First-principles data

formula, space group, case, theory, film's refractive index n at 193 nm, film's extinction coefficient k at 193 nm
monoclinic AlI5Te2Y2, #12, "gap: HSE06, wavelength: 193, period: 100, width: 30, height: 150", "r2SCAN with the gap of HSE06, with independent particles", 2.25, 1.34
CaPt3O6, Cmmm, "gap: HSE06, wavelength: 193, period: 100, width: 30, height: 150", "r2SCAN with the gap of HSE06, with independent particles", 2.15, 1.36
rhombohedral Br2Ca2Te, #160, "gap: G0W0, wavelength: 193, period: 100, width: 30, height: 150", "r2SCAN with the gap of G0W0 from r2SCAN, with independent particles", 2.47, 0.68
rhombohedral BiCl6Lu, #146, "gap: own, wavelength: 193, period: 100, width: 30, height: 150", "r2SCAN, with independent particles", 2.02, 1.18